Simulation summary

ωB97X-D3(BJ) gives the transition state of the gas-phase ligand exchange Rh(hfac)(CO)2 + SiH2I2 → RhI(CO)2 + SiH2IOC(CF3)(CHC(CF3)(O)) (singlet path; hfac: hexafluoroacetylacetonate) a breaking rhodium–oxygen bond distance of 2.11 angstrom, an order of the breaking rhodium-oxygen bond from Mayer analysis of 0.20, a breaking silicon–iodine bond distance of 2.72 angstrom, an order of the breaking silicon-iodine bond from Mayer analysis of 0.66, a bond-forming Rh···I distance of 2.65 angstrom and a Mayer's bond order for the nascent rhodium-iodine bond of 0.62.
ωB97X-D3(BJ) predicts that the reaction of Rh(C5H7O2)(cod) with SiH2I2 in the gas phase to give Rh(cod)I and SiH2IOC(CH3)(CHC(CH3)(O)) (acac: acetylacetonate, cod: 1,5-cyclooctadiene) has a R_Rh–O (reacting bond in reactant 1) of 2.05 angstrom, a Mayer bond order of the reacting Rh-O bond in the first reactant of 0.70, a net charge on the Rh atom in reactant 1 by Hirshfeld partitioning of 0.34 e, a r(Si-I) for the reacting bond of reactant 2 of 2.41 angstrom, a Mayer bond order of the second reactant's reacting silicon–iodine bond of 1.18 and a q(Si) (Hirshfeld, second reactant) of 0.24 e.
ωB97X-D3(BJ) gives the reactant complex of the gas-phase ligand exchange Rh(acac)(cod) + Al(CH3)2Cl → Rh(cod)Cl + Al(acac)(CH3)2 (singlet; acac: acetylacetonate, cod: 1,5-cyclooctadiene) a length of the Rh–O bond that is cleaved in the reaction of 2.11 angstrom, a Mayer bond order of the Rh–O bond broken in the reaction of 0.47, a length of the Al–Cl bond that is cleaved in the reaction of 2.20 angstrom, a Mayer bond order of the Al–Cl bond broken in the reaction of 0.87, a Rh–Cl separation for the bond created by the reaction of 2.89 angstrom and a Mayer bond index of the Rh-Cl bond that the reaction creates of 0.23.